Q: What does PBE+D3(BJ) give for a 2D sheet of MoSeTe (space group No. 160) (1L) (remark: doubtful)?
A: The electron affinity is 4.10 eV.

Task: estimate the PBE0@PBE result for the (11-20) Rb₄PtPdC₄ surface (space group No. 164) (8.0-Å-thick slab).
Answer: electron affinity 1.41 eV

Q: What does HSE06@PBE give for the (110) CsCl-type TlI surface (11.9-Å-thick slab)?
A: The electron affinity is 3.55 eV.
Experimentally, TlI (Cmcm) has an electron affinity of 3 eV (p-type).

Q: What does hybrid DFT (HSE06) give for the (100) ordered Ga₀.₆Al₀.₄Sb surface (space group No. 44) (4.3-Å-thick slab)?
A: The electron affinity is 3.60 eV.